According to r²SCAN, Rh5PdZn6 [Cmmm] has an interband ε2 (0.5 eV) of 35, an interband ε2 (0.75 eV) of 20, an interband ε2 (1 eV) of 15, an interband ε2 (1.25 eV) of 12, an interband ε2 (1.5 eV) of 12 and an interband ε2 (2 eV) of 15.
At the r²SCAN level, La4Sn5Si2 [P2/m] shows an interband ε2 (3 eV) of 12 and an interband ε2 (5 eV) of 8.2.
According to r²SCAN+rVV10, trigonal PtAu₂Bi₆ intermetallic [No. 162] has an interband ε2 (0.5 eV) of 112, an interband ε2 (0.75 eV) of 90, an interband ε2 (1 eV) of 69, an interband ε2 (1.25 eV) of 49, an interband ε2 (1.5 eV) of 36 and an interband ε2 (2 eV) of 22.
At the r²SCAN level, hexagonal ZrTaNi₆ intermetallic [No. 187] shows an interband ε2 (3 eV) of 20 and an interband ε2 (5 eV) of 8.7.
At the r²SCAN level, tetragonal La₂Au₄InSi₃ (lanthanum gold indium silicide) [No. 115] shows an interband ε2 (3 eV) of 14 and an interband ε2 (5 eV) of 7.9.
According to r²SCAN, orthorhombic La₃PdAg₂ intermetallic [No. 65] has an interband ε2 (3 eV) of 8.2 and an interband ε2 (5 eV) of 6.7.
At the r²SCAN level, tetragonal Hf₂Cu₂Al intermetallic [No. 127] shows an interband ε2 (0.5 eV) of 48, an interband ε2 (0.75 eV) of 48, an interband ε2 (1 eV) of 39, an interband ε2 (1.25 eV) of 33, an interband ε2 (1.5 eV) of 30 and an interband ε2 (2 eV) of 24.
At the r²SCAN level, Pd2Ag5Au5 [C2/m] shows an interband ε2 (0.5 eV) of 76, an interband ε2 (0.75 eV) of 33, an interband ε2 (1 eV) of 23, an interband ε2 (1.25 eV) of 15, an interband ε2 (1.5 eV) of 12 and an interband ε2 (2 eV) of 9.8.
According to r²SCAN+rVV10, monoclinic OTeTl₄ [No. 11] has an interband ε2 (0.5 eV) of 1.3, an interband ε2 (0.75 eV) of 1.0, an interband ε2 (1 eV) of 1.2, an interband ε2 (1.25 eV) of 1.9, an interband ε2 (1.5 eV) of 7.1 and an interband ε2 (2 eV) of 9.3.
According to r²SCAN, orthorhombic Pt₆Zn₅Ga intermetallic [No. 71] has an interband ε2 (0.5 eV) of 28, an interband ε2 (0.75 eV) of 12, an interband ε2 (1 eV) of 12, an interband ε2 (1.25 eV) of 16, an interband ε2 (1.5 eV) of 14 and an interband ε2 (2 eV) of 12.
According to r²SCAN, tetragonal SrPd₄Sn₄ intermetallic [No. 87] has an interband ε2 (3 eV) of 10 and an interband ε2 (5 eV) of 6.4.
According to r²SCAN, tetragonal TiNbMo₂ intermetallic [No. 123] has an interband ε2 (0.5 eV) of 76, an interband ε2 (0.75 eV) of 44, an interband ε2 (1 eV) of 30, an interband ε2 (1.25 eV) of 26, an interband ε2 (1.5 eV) of 20 and an interband ε2 (2 eV) of 20.